Relaxed structures from a DFT study of these cases:
- an N dangling bond (backed by two Ga and one Al) with added F near the interface of Si3N4 on the polar faces of Al0.25Ga0.75N
- an N dangling bond (backed by two Ga and one Al) near the interface of Si3N4 on the polar faces of Al0.25Ga0.75N

They can include metastable forms and reference structures, such as a clean host or a free molecule. Learned potentials proposed many of the starting structures, and made any amorphous part.

A periodic cell (Al20FGa55H20N146Si50, charge -2), relaxed in r2SCAN:
292
Lattice="11.4786 0 0 -0.4415 11.4701 0 -0.3003 -0.2072 23.7841" pbc="T T T"
H 7.296 10.336 0.03
N 10.213 1.217 0.484
N 0.055 6.633 0.54
Al 0.952 10.184 0.512
N 10.543 9.684 0.629
N 9.188 4.419 0.691
N 7.01 1.985 0.803
N 6.108 5.032 0.783
N 4.339 11.085 0.804
N 3.846 2.715 0.86
N 0.76 3.535 0.856
N 8.342 7.389 0.937
N 5.268 8.049 0.937
N 2.158 8.893 0.884
N 1.65 0.446 0.964
N 3.116 5.807 0.976
N 7.506 10.433 1.014
Ga 8.761 2.505 1.254
Ga 1.837 7.134 1.332
Ga 10.201 7.902 1.332
Al 9.306 10.965 1.307
Ga 6.557 0.274 1.439
Al 0.423 1.683 1.376
Ga 5.7 3.19 1.411
Ga 10.975 4.9 1.409
Ga 3.372 0.87 1.466
Ga 2.593 4.108 1.474
Ga 7.857 5.593 1.453
Al 4.775 6.284 1.463
Ga 7.002 8.643 1.546
Ga 3.84 9.319 1.489
N 9.248 10.943 3.227
N 0.371 1.774 3.285
N 8.807 2.522 3.267
N 10.977 4.858 3.324
N 10.127 7.858 3.29
N 6.549 0.213 3.39
N 3.512 0.961 3.405
N 5.68 3.327 3.373
N 2.592 4.055 3.425
N 7.843 5.555 3.379
N 4.846 6.333 3.39
N 1.756 7.098 3.398
N 6.974 8.619 3.462
N 3.938 9.327 3.451
N 0.87 10.104 3.526
Ga 1.69 0.419 3.9
Ga 10.121 1.24 3.941
Ga 7.014 2.017 3.935
Al 3.052 5.837 3.923
Ga 10.599 9.671 3.926
Ga 3.915 2.751 3.995
Ga 0.818 3.526 3.972
Ga 9.221 4.294 3.954
Al 6.104 5.064 3.98
Ga -0.002 6.63 3.989
Ga 8.364 7.357 3.971
Al 5.234 8.09 4.017
Al 2.141 8.876 3.951
Ga 7.483 10.44 3.966
Ga 4.356 11.134 4.037
N 1.712 0.492 5.923
N 10.108 1.229 5.905
N 7.001 1.96 5.915
N 3.913 2.754 5.945
N 0.785 3.552 5.936
N 9.265 4.301 5.912
N 6.123 5.042 5.87
N 3.017 5.837 5.865
N 8.35 7.358 5.919
N 5.216 8.126 5.908
N 2.198 8.836 5.917
N 10.519 9.649 5.915
N 7.433 10.459 5.93
N -0.022 6.562 5.956
N 4.383 11.133 6.003
Al 6.557 0.213 6.532
Ga 8.776 2.499 6.513
Ga 5.682 3.26 6.536
Ga 2.583 4.052 6.524
Al 10.995 4.81 6.525
Ga 7.887 5.561 6.496
Ga 4.787 6.321 6.517
Al 1.738 7.1 6.484
Ga 10.126 7.878 6.537
Ga 6.994 8.645 6.502
Al 3.904 9.362 6.518
Ga 0.85 10.144 6.481
Ga 3.463 0.966 6.567
Ga 0.4 1.741 6.562
Ga 9.221 10.915 6.55
N 6.546 0.214 8.445
N 10.998 4.789 8.428
N 7.833 5.552 8.44
N 1.733 7.089 8.389
N 3.934 9.328 8.422
N 3.434 1.001 8.544
N 0.42 1.702 8.547
N 8.764 2.5 8.463
N 5.639 3.282 8.503
N 2.619 4.003 8.496
N 4.835 6.312 8.487
N 10.112 7.905 8.49
N 6.954 8.624 8.456
N 0.854 10.191 8.512
N 9.216 10.916 8.511
Ga 9.206 4.309 9.028
Ga -0.03 6.601 9.028
Ga 8.322 7.358 9.017
Al 5.228 8.088 9.028
Ga 10.094 1.234 9.115
Ga 6.986 1.995 9.094
Al 3.905 2.754 9.108
Ga 0.849 3.515 9.134
Al 6.113 5.03 9.052
Ga 3.026 5.813 9.091
Ga 2.155 8.86 9.097
Ga 7.434 10.405 9.088
Ga 4.316 11.13 9.065
Al 1.724 0.445 9.16
Ga 10.575 9.693 9.177
N 6.129 4.996 10.949
N 8.341 7.376 10.929
N 5.208 8.081 10.92
N 3.905 2.763 11.012
N 9.195 4.306 10.954
N 2.964 5.838 11.046
N -0.017 6.637 10.956
N 4.264 11.042 11.012
N 1.69 0.448 11.099
N 10.069 1.29 11.065
N 7.039 1.974 11.071
N 0.82 3.491 11.14
N 2.177 8.802 11.082
N 7.43 10.404 11.055
N 10.561 9.75 11.215
Ga 10.967 4.861 11.526
Ga 6.464 0.16 11.596
Al 8.786 2.572 11.58
Ga 5.671 3.225 11.637
Ga 7.862 5.613 11.579
Ga 4.783 6.267 11.56
Ga 10.097 7.898 11.601
Ga 6.978 8.589 11.565
Al 3.923 9.26 11.607
Ga 3.478 0.963 11.71
Al 0.355 1.701 11.655
Al 1.668 7.069 11.68
Ga 2.603 4.054 11.789
Ga 9.133 11.016 11.758
Ga 0.944 10.112 11.874
H 0.234 1.507 13.233
H 3.735 1.123 13.293
N 6.086 -0.002 13.427
N 8.931 2.935 13.386
N 10.782 5.19 13.452
N 8.062 5.755 13.496
N 4.997 6.1 13.46
N 9.974 7.805 13.495
N 6.961 8.268 13.45
N 1.382 7.146 13.552
N 4.043 8.683 13.561
N 5.567 3.137 13.736
N 2.944 4.266 13.666
N 9.012 -0.014 13.811
N 1.569 9.824 13.83
H -0.027 4.526 13.875
Si 9.138 4.554 13.934
H 6.538 3.386 13.957
Si 8.375 7.4 14.003
H 4.246 9.616 13.957
Si -0.227 6.831 14.114
Si 5.469 7.612 14.051
Si 4.544 4.65 14.222
H 0.436 2.644 14.294
Si 2.368 8.335 14.337
H 9.315 10.964 14.363
Si 5.588 1.332 14.452
Si 6.945 11.175 14.495
Si 8.828 1.712 14.566
N 0.541 3.383 15.003
N 7.249 1.379 15.146
Si 2.162 3.89 15.129
Si 0.897 10.591 15.132
N 1.522 0.796 15.385
N 10.67 10.64 15.53
N 9.19 4.309 15.602
N 3.353 2.73 15.721
N 8.43 7.827 15.706
N 4.644 0.457 15.775
N 10.088 1.829 15.756
N 5.655 7.654 15.762
N 6.568 10.166 15.793
N -0.403 6.772 15.859
Si 10.605 3.447 16.029
N 4.693 4.829 15.953
N 2.779 8.04 16.023
Si -0.111 0.798 16.136
Si 3.01 1.169 16.162
H 9.03 5.099 16.213
N 1.938 5.244 16.251
Si 7.01 8.574 16.3
Si 9.778 7.561 16.731
Si 4.334 7.93 16.759
N 1.273 10.01 16.782
Si 5.247 10.858 16.791
H 6.418 2.071 16.936
Si 4.523 3.34 16.85
Si 0.487 5.746 17.006
Si 3.427 5.388 17.07
Si -0.38 10.196 17.164
N 4.222 9.573 17.405
N 11.064 4.198 17.467
Si 2.482 9.167 17.545
N 5.688 2.372 17.587
H 6.804 6.029 17.694
N 10.242 8.906 17.736
N -0.167 0.322 17.846
N 2.594 1.337 17.811
N 9.388 6.413 17.932
N 6.824 0.123 18.023
N 4.039 6.696 17.962
N 7.062 8.758 18.009
N 3.477 3.993 18.065
H 2.098 0.578 18.255
N 0.596 6.749 18.429
H 8.721 2.131 18.559
Si 7.92 5.979 18.652
Si 7.338 10.362 18.728
Si 2.67 2.716 18.822
Si 10.056 3.874 18.914
Si 5.892 1.282 19.023
N 9.643 2.196 18.982
N 8.347 4.418 19.204
Si 10.564 6.504 19.221
Si 10.362 0.669 19.283
N 2.098 8.847 19.27
N 8.937 10.677 19.322
Si 10.044 9.279 19.424
Si 6.488 8.115 19.581
Si 4.259 6.277 19.693
N 4.988 -0.052 19.814
N 1.294 3.019 19.841
Si 1.591 7.274 19.802
N 10.927 4.97 19.927
N 3.814 2.274 19.998
N 5.408 4.892 20.027
N 2.546 5.855 20.133
N 7.484 6.847 20.102
N 9.867 7.765 20.139
N 4.889 7.913 20.137
N 6.4 2.477 20.239
N 6.635 9.747 20.175
N -0.097 9.934 20.23
Si 7.101 4.047 20.31
N 2.126 0.304 20.414
Si 1.12 4.65 20.48
Si 4.887 3.355 20.633
Si 3.763 0.694 20.686
Si 4.79 9.754 20.673
Si 1.621 10.049 20.666
Si 1.123 1.584 20.94
H -0.508 10.621 20.869
N 10.974 0.941 21.008
Si 8.691 7.364 21.317
H 0.088 8.204 21.322
N 0.658 7.363 21.374
N 3.211 9.917 21.524
Si 7.27 10.099 21.774
N 8.383 0.284 22.023
N 7.351 4.324 22.045
N 0.772 4.838 22.189
N 9.547 6.034 22.213
N 8.219 8.747 22.159
N 4.512 3.641 22.288
N 5.568 10.165 22.276
H 7.58 0.812 22.388
N 4.084 0.938 22.358
Si 9.819 1.264 22.386
N 1.672 2.308 22.413
N 10.115 3.047 22.389
H 5.47 6.135 22.403
Si -0.158 6.255 22.517
F 0.838 10.083 22.465
Si 8.964 4.411 22.701
Si 5.766 4.749 22.817
Si 4.079 10.821 22.843
Si 3.428 2.402 22.927
Si 0.38 3.361 22.919
H 9.866 9.345 23.457
H 7.979 7.325 23.709
H 4.969 7.9 23.7

A periodic cell (Al20FGa55H20N146Si50, charge -1, net moment 1 μB), relaxed in r2SCAN:
292
Lattice="11.4786 0 0 -0.4415 11.4701 0 -0.3003 -0.2072 23.7841" pbc="T T T"
H 7.268 10.344 0.025
N 10.198 1.219 0.486
N 0.047 6.64 0.54
Al 0.873 10.222 0.557
N 9.177 4.419 0.686
N 10.495 9.685 0.67
N 6.991 1.988 0.795
N 6.09 5.037 0.776
N 4.306 11.079 0.789
N 3.833 2.719 0.85
N 0.748 3.539 0.851
N 8.312 7.385 0.926
N 5.23 8.06 0.929
N 3.096 5.823 0.968
N 7.473 10.436 1.01
N 1.619 0.448 1.087
N 2.068 8.939 1.111
Ga 8.743 2.507 1.246
Ga 10.167 7.89 1.323
Al 9.266 10.977 1.308
Ga 6.535 0.281 1.432
Al 0.387 1.71 1.395
Ga 5.688 3.197 1.406
Ga 10.957 4.898 1.404
Ga 7.84 5.588 1.447
Ga 1.796 7.098 1.387
Ga 3.371 0.888 1.467
Ga 2.58 4.112 1.465
Al 4.76 6.286 1.459
Ga 6.981 8.644 1.539
Ga 3.852 9.34 1.526
N 9.24 10.947 3.227
N 0.35 1.789 3.3
N 8.796 2.522 3.26
N 10.968 4.859 3.319
N 10.121 7.853 3.284
N 6.541 0.214 3.382
N 3.52 0.965 3.404
N 5.674 3.329 3.366
N 2.587 4.054 3.417
N 7.837 5.555 3.373
N 4.839 6.332 3.385
N 1.75 7.08 3.417
N 6.969 8.617 3.453
N 3.948 9.327 3.465
N 0.885 10.093 3.523
Ga 1.695 0.462 3.875
Ga 7.006 2.019 3.934
Al 3.056 5.823 3.938
Ga 10.559 9.659 3.91
Ga 10.102 1.248 3.95
Ga 3.916 2.759 3.998
Ga 0.811 3.539 3.98
Ga 9.212 4.292 3.953
Al 6.101 5.063 3.978
Ga -0.018 6.619 3.999
Ga 8.353 7.351 3.97
Al 5.242 8.081 4.026
Al 2.173 8.842 3.96
Ga 7.469 10.439 3.966
Ga 4.36 11.143 4.051
N 1.707 0.476 5.893
N 10.104 1.229 5.904
N 6.998 1.959 5.91
N 3.909 2.753 5.942
N 0.785 3.552 5.936
N 9.263 4.3 5.908
N 6.122 5.041 5.867
N 3.018 5.835 5.868
N 8.351 7.36 5.913
N 5.215 8.122 5.909
N 2.19 8.84 5.905
N 10.538 9.652 5.884
N 7.434 10.457 5.924
N -0.024 6.559 5.955
N 4.383 11.132 6.005
Al 6.559 0.213 6.537
Ga 8.771 2.5 6.517
Ga 5.681 3.259 6.539
Ga 2.582 4.05 6.533
Al 10.992 4.806 6.53
Ga 7.887 5.56 6.498
Ga 4.789 6.317 6.525
Al 1.736 7.095 6.487
Ga 10.127 7.877 6.534
Ga 6.994 8.643 6.507
Al 3.907 9.361 6.521
Ga 0.853 10.145 6.513
Ga 9.223 10.915 6.544
Ga 3.461 0.964 6.564
Ga 0.398 1.738 6.556
N 6.548 0.212 8.443
N 10.999 4.788 8.427
N 7.835 5.551 8.437
N 1.735 7.09 8.385
N 3.934 9.325 8.418
N 3.432 0.999 8.534
N 0.425 1.698 8.535
N 8.765 2.499 8.461
N 5.64 3.281 8.5
N 2.62 4.002 8.496
N 4.838 6.311 8.487
N 10.115 7.909 8.479
N 6.956 8.623 8.454
N 0.856 10.189 8.512
N 9.221 10.912 8.5
Ga 9.207 4.309 9.03
Ga -0.029 6.601 9.028
Ga 8.325 7.357 9.017
Al 5.231 8.087 9.031
Ga 10.097 1.232 9.111
Ga 6.988 1.994 9.097
Al 3.907 2.752 9.109
Ga 0.85 3.512 9.136
Al 6.116 5.029 9.055
Ga 3.029 5.812 9.094
Ga 2.16 8.856 9.105
Ga 7.438 10.405 9.088
Ga 4.317 11.13 9.065
Al 1.726 0.447 9.165
Ga 10.574 9.692 9.185
N 6.133 4.994 10.949
N 8.347 7.375 10.926
N 5.214 8.081 10.919
N 3.909 2.759 11.01
N 9.199 4.305 10.954
N 2.969 5.836 11.043
N -0.013 6.636 10.952
N 4.268 11.042 11.009
N 1.693 0.447 11.096
N 10.074 1.289 11.058
N 7.043 1.974 11.069
N 0.823 3.489 11.137
N 2.183 8.801 11.08
N 7.436 10.404 11.051
N 10.565 9.749 11.212
Ga 10.971 4.86 11.526
Ga 6.469 0.16 11.594
Al 8.79 2.571 11.579
Ga 5.675 3.223 11.638
Ga 7.866 5.612 11.581
Ga 4.787 6.266 11.559
Ga 10.102 7.896 11.603
Ga 6.985 8.589 11.564
Al 3.93 9.26 11.608
Ga 3.481 0.961 11.712
Al 0.358 1.699 11.655
Al 1.673 7.067 11.678
Ga 2.608 4.052 11.788
Ga 9.136 11.018 11.76
Ga 0.949 10.111 11.873
H 0.234 1.5 13.232
H 3.727 1.117 13.292
N 6.093 -0.001 13.425
N 8.94 2.935 13.384
N 6.972 8.269 13.448
N 10.791 5.19 13.45
N 8.07 5.756 13.495
N 5.005 6.1 13.458
N 1.39 7.145 13.549
N 9.985 7.805 13.495
N 4.053 8.683 13.558
N 5.575 3.135 13.733
N 2.951 4.266 13.663
N 9.02 -0.014 13.805
N 1.577 9.823 13.82
H -0.019 4.524 13.873
Si 9.146 4.554 13.934
H 6.546 3.385 13.952
Si 8.386 7.401 14.002
Si 5.481 7.61 14.047
H 4.256 9.617 13.954
Si -0.218 6.83 14.114
Si 4.552 4.648 14.219
H 0.443 2.642 14.294
Si 2.378 8.334 14.326
H 9.323 10.964 14.358
Si 5.601 1.333 14.452
Si 6.955 11.174 14.489
Si 8.836 1.712 14.564
N 0.548 3.382 15.002
N 7.259 1.376 15.145
Si 2.17 3.889 15.126
Si 0.9 10.594 15.117
N 1.528 0.797 15.379
N 10.673 10.641 15.522
N 9.198 4.309 15.602
N 3.365 2.729 15.715
N 8.445 7.829 15.707
N 4.654 0.457 15.773
N 10.094 1.828 15.759
N 5.673 7.648 15.757
N 6.582 10.165 15.789
N -0.392 6.77 15.86
Si 10.613 3.447 16.028
N 4.703 4.827 15.95
N 2.795 8.037 16.014
Si -0.104 0.799 16.133
Si 3.019 1.169 16.154
H 9.036 5.099 16.211
N 1.946 5.243 16.249
Si 7.025 8.574 16.297
Si 9.79 7.559 16.733
Si 4.533 3.337 16.847
Si 4.355 7.923 16.753
N 1.279 10.009 16.762
Si 5.26 10.856 16.783
H 6.426 2.067 16.933
Si 0.494 5.742 17.005
Si 3.436 5.385 17.063
Si -0.374 10.191 17.15
N 4.236 9.569 17.391
N 11.071 4.196 17.469
Si 2.497 9.159 17.492
N 5.697 2.367 17.586
H 6.81 6.028 17.694
N 10.262 8.902 17.743
N -0.158 0.312 17.845
N 2.595 1.339 17.802
N 9.396 6.414 17.936
N 6.84 0.117 18.025
N 4.05 6.692 17.957
N 7.073 8.756 18.008
N 3.485 3.992 18.061
H 2.069 0.59 18.226
N 0.601 6.744 18.432
H 8.745 2.124 18.516
Si 7.927 5.977 18.651
Si 7.354 10.355 18.729
Si 2.67 2.718 18.812
Si 10.062 3.871 18.913
Si 5.91 1.276 19.017
N 9.647 2.192 18.981
N 8.354 4.416 19.204
Si 10.568 6.502 19.224
N 2.119 8.836 19.222
Si 10.366 0.664 19.279
N 8.955 10.665 19.333
Si 10.072 9.276 19.433
Si 6.496 8.112 19.576
Si 4.268 6.272 19.684
N 4.991 -0.055 19.813
N 1.296 3.014 19.84
Si 1.6 7.264 19.794
N 10.931 4.967 19.93
N 3.811 2.285 19.996
N 5.417 4.893 20.026
N 2.555 5.849 20.128
N 7.493 6.847 20.102
N 9.882 7.765 20.149
N 4.895 7.911 20.13
N 6.401 2.474 20.239
N 6.638 9.744 20.174
Si 7.106 4.043 20.304
N -0.055 9.913 20.255
N 2.139 0.304 20.39
Si 1.124 4.645 20.476
Si 1.677 10.045 20.525
Si 4.891 3.358 20.625
Si 3.771 0.713 20.67
Si 4.79 9.741 20.661
Si 1.122 1.574 20.93
H -0.447 10.601 20.905
N 10.977 0.931 21.004
Si 8.696 7.365 21.316
N 0.682 7.359 21.384
H 0.149 8.227 21.361
N 3.188 9.891 21.509
Si 7.265 10.091 21.773
N 8.376 0.278 22.023
N 7.347 4.324 22.043
N 0.776 4.829 22.189
N 9.551 6.031 22.215
N 8.214 8.742 22.167
N 4.073 0.933 22.35
N 4.508 3.64 22.282
N 5.551 10.152 22.271
H 7.571 0.815 22.367
Si 9.812 1.259 22.375
N 1.66 2.285 22.418
N 10.108 3.041 22.385
H 5.464 6.139 22.397
Si -0.153 6.249 22.507
F 0.759 10.069 22.615
Si 8.96 4.41 22.695
Si 5.761 4.752 22.807
Si 4.059 10.813 22.822
Si 3.422 2.402 22.915
Si 0.37 3.352 22.911
H 9.853 9.358 23.484
H 7.955 7.327 23.698
H 4.941 7.915 23.692

A periodic cell (Al20FGa55H20N146Si50, net moment 2 μB), relaxed in r2SCAN:
292
Lattice="11.4786 0 0 -0.4415 11.4701 0 -0.3003 -0.2072 23.7841" pbc="T T T"
H 7.251 10.336 0.02
N 10.202 1.213 0.488
N 0.045 6.641 0.539
N 9.173 4.417 0.685
N 10.468 9.675 0.726
Al 0.82 10.183 0.744
N 6.987 1.988 0.786
N 3.836 2.718 0.844
N 0.74 3.549 0.849
N 6.089 5.035 0.769
N 4.298 11.079 0.78
N 3.104 5.806 0.947
N 8.303 7.376 0.919
N 5.241 8.051 0.913
N 2.12 8.895 1.049
N 7.458 10.432 1.004
N 1.638 0.498 1.102
Ga 8.733 2.514 1.246
Ga 10.143 7.869 1.335
Al 9.237 10.979 1.319
Ga 6.541 0.285 1.429
Al 0.326 1.774 1.41
Ga 5.698 3.207 1.404
Ga 10.944 4.906 1.404
Ga 7.834 5.583 1.446
Ga 1.79 7.043 1.385
Ga 3.45 0.919 1.49
Ga 2.58 4.106 1.465
Al 4.764 6.279 1.452
Ga 6.988 8.638 1.54
Ga 3.911 9.336 1.522
N 9.227 10.951 3.228
N 0.359 1.769 3.293
N 8.795 2.524 3.255
N 10.967 4.856 3.316
N 10.114 7.854 3.287
N 0.88 10.119 3.299
N 6.533 0.217 3.375
N 3.502 0.966 3.404
N 5.668 3.33 3.361
N 2.582 4.062 3.41
N 7.831 5.557 3.369
N 4.83 6.336 3.374
N 1.742 7.107 3.391
N 6.957 8.619 3.45
N 3.927 9.332 3.446
Ga 1.688 0.437 3.93
Ga 7.003 2.022 3.939
Al 3.051 5.836 3.937
Ga 10.581 9.672 3.884
Ga 10.091 1.244 3.954
Ga 3.911 2.772 4.005
Ga 0.811 3.539 3.982
Ga 9.206 4.296 3.956
Al 6.095 5.067 3.979
Ga -0.028 6.621 3.998
Ga 8.345 7.355 3.976
Al 5.23 8.081 4.024
Al 2.138 8.881 3.954
Ga 7.462 10.438 3.971
Ga 4.36 11.146 4.054
N 1.701 0.472 5.9
N 10.102 1.233 5.899
N 6.994 1.962 5.907
N 3.902 2.757 5.939
N 0.78 3.552 5.929
N 9.258 4.304 5.904
N 6.114 5.047 5.862
N 3.008 5.846 5.858
N -0.026 6.564 5.946
N 8.344 7.366 5.912
N 5.201 8.131 5.901
N 2.17 8.859 5.881
N 10.546 9.659 5.859
N 7.428 10.46 5.922
N 4.377 11.137 5.997
Al 6.556 0.217 6.541
Ga 8.766 2.505 6.52
Ga 5.678 3.265 6.543
Ga 2.576 4.058 6.536
Al 10.987 4.81 6.53
Ga 7.881 5.564 6.501
Ga 4.782 6.323 6.527
Al 1.728 7.106 6.486
Ga 10.122 7.886 6.527
Ga 6.985 8.648 6.51
Al 3.895 9.367 6.521
Ga 0.839 10.146 6.541
Ga 9.222 10.915 6.539
Ga 3.46 0.969 6.574
Ga 0.39 1.743 6.566
N 6.543 0.216 8.441
N 10.997 4.792 8.422
N 7.832 5.555 8.435
N 1.732 7.099 8.378
N 3.926 9.329 8.412
N 3.428 1.003 8.533
N 0.422 1.702 8.533
N 8.762 2.502 8.459
N 5.637 3.285 8.497
N 2.616 4.007 8.492
N 4.833 6.315 8.482
N 10.113 7.915 8.47
N 6.951 8.627 8.451
N 0.852 10.193 8.518
N 9.219 10.914 8.491
Ga 9.205 4.313 9.033
Ga -0.033 6.606 9.027
Ga 8.322 7.361 9.017
Al 5.226 8.091 9.033
Ga 10.092 1.234 9.114
Ga 6.986 1.998 9.1
Al 3.904 2.758 9.112
Ga 0.846 3.518 9.14
Al 6.113 5.033 9.057
Ga 3.025 5.818 9.095
Ga 2.158 8.859 9.114
Ga 7.436 10.408 9.089
Ga 4.315 11.133 9.07
Al 1.723 0.452 9.173
Ga 10.567 9.694 9.192
N 6.132 4.998 10.948
N -0.014 6.64 10.949
N 8.348 7.378 10.925
N 5.213 8.084 10.919
N 3.907 2.762 11.009
N 9.198 4.308 10.954
N 2.968 5.839 11.041
N 7.435 10.408 11.049
N 4.266 11.045 11.009
N 1.691 0.451 11.097
N 10.072 1.291 11.057
N 7.042 1.977 11.069
N 0.822 3.491 11.137
N 2.183 8.803 11.081
N 10.563 9.752 11.212
Ga 10.97 4.864 11.528
Ga 6.468 0.163 11.595
Al 8.79 2.574 11.582
Ga 5.674 3.226 11.64
Ga 7.865 5.616 11.584
Ga 4.786 6.269 11.562
Ga 10.102 7.898 11.605
Ga 6.986 8.592 11.565
Al 3.931 9.264 11.613
Ga 3.479 0.965 11.716
Al 0.356 1.702 11.658
Al 1.672 7.069 11.679
Ga 2.607 4.055 11.79
Ga 9.134 11.021 11.763
Ga 0.948 10.113 11.874
H 0.231 1.5 13.235
H 3.72 1.117 13.294
N 6.094 0.001 13.426
N 8.943 2.937 13.387
N 6.977 8.273 13.45
N 10.793 5.192 13.452
N 8.074 5.76 13.498
N 5.006 6.101 13.459
N 1.394 7.145 13.55
N 9.991 7.808 13.497
N 4.057 8.685 13.559
N 5.578 3.135 13.733
N 2.954 4.267 13.663
N 9.023 -0.013 13.805
N 1.579 9.825 13.817
H -0.016 4.525 13.873
Si 9.148 4.557 13.936
H 6.55 3.386 13.951
Si 8.392 7.404 14.005
Si 5.486 7.611 14.047
H 4.26 9.619 13.956
Si -0.214 6.831 14.116
Si 4.556 4.649 14.22
H 0.444 2.643 14.294
Si 2.383 8.335 14.322
H 9.324 10.964 14.357
Si 5.606 1.335 14.454
Si 6.958 11.174 14.489
Si 8.839 1.713 14.567
N 0.551 3.382 15.003
N 7.262 1.376 15.149
Si 2.173 3.888 15.125
Si 0.9 10.597 15.112
N 1.527 0.798 15.38
N 10.673 10.64 15.525
N 9.202 4.31 15.604
N 3.369 2.729 15.716
N 8.455 7.836 15.711
N 4.658 0.457 15.775
N 10.095 1.828 15.767
N 5.683 7.646 15.758
N 6.587 10.165 15.79
N -0.386 6.773 15.865
Si 10.617 3.447 16.029
N 4.708 4.826 15.953
N 2.803 8.036 16.011
Si -0.102 0.798 16.135
Si 3.021 1.169 16.152
H 9.039 5.101 16.213
N 1.95 5.242 16.251
Si 7.032 8.575 16.297
Si 9.799 7.563 16.739
Si 4.537 3.335 16.848
Si 4.365 7.919 16.752
N 1.283 10.011 16.755
Si 5.266 10.854 16.781
H 6.428 2.064 16.932
Si 0.499 5.74 17.006
Si 3.44 5.382 17.062
Si -0.369 10.187 17.147
N 4.243 9.567 17.39
N 11.075 4.193 17.473
Si 2.504 9.156 17.469
N 5.701 2.363 17.589
H 6.81 6.028 17.696
N 2.594 1.341 17.802
N 10.282 8.9 17.763
N -0.153 0.305 17.853
N 9.399 6.415 17.939
N 6.852 0.113 18.029
N 4.053 6.69 17.957
N 7.08 8.753 18.01
N 3.489 3.991 18.065
H 2.05 0.597 18.213
N 0.604 6.737 18.439
H 8.763 2.12 18.481
Si 7.93 5.977 18.65
Si 7.365 10.349 18.732
Si 2.671 2.718 18.81
Si 10.064 3.869 18.913
Si 5.923 1.271 19.014
N 9.645 2.187 18.985
N 8.357 4.415 19.204
Si 10.57 6.498 19.226
N 2.119 8.834 19.202
Si 10.365 0.661 19.277
N 8.967 10.656 19.349
Si 10.094 9.275 19.456
Si 6.5 8.11 19.573
Si 4.27 6.27 19.68
N 4.993 -0.06 19.815
Si 1.604 7.26 19.793
N 1.303 3.009 19.857
N 10.932 4.963 19.936
N 3.806 2.29 20.001
N 5.421 4.893 20.03
N 2.56 5.846 20.131
N 7.497 6.846 20.105
N 4.897 7.91 20.13
N 6.401 2.471 20.241
N 9.892 7.759 20.16
N 6.64 9.741 20.176
Si 7.108 4.04 20.299
N -0.036 9.887 20.331
N 2.142 0.303 20.379
Si 1.128 4.644 20.474
Si 1.701 10.044 20.473
Si 4.893 3.358 20.619
Si 3.774 0.719 20.66
Si 4.789 9.731 20.655
Si 1.119 1.563 20.927
N 10.976 0.926 21.002
H -0.417 10.583 20.976
Si 8.698 7.364 21.317
N 0.697 7.355 21.399
H 0.177 8.233 21.382
N 3.174 9.879 21.506
Si 7.264 10.083 21.773
N 8.372 0.273 22.029
N 7.344 4.322 22.042
N 0.781 4.819 22.191
N 9.552 6.026 22.219
N 8.214 8.738 22.177
N 4.065 0.927 22.346
N 4.504 3.639 22.279
N 5.544 10.142 22.272
H 7.565 0.815 22.361
Si 9.808 1.254 22.359
N 1.641 2.246 22.446
N 10.101 3.034 22.387
H 5.46 6.142 22.395
Si -0.153 6.243 22.498
Si 8.955 4.409 22.691
Si 5.76 4.754 22.796
F 0.717 10.175 22.824
Si 4.05 10.806 22.805
Si 3.427 2.401 22.905
Si 0.357 3.347 22.904
H 9.896 9.373 23.517
H 7.949 7.328 23.691
H 4.96 7.908 23.676
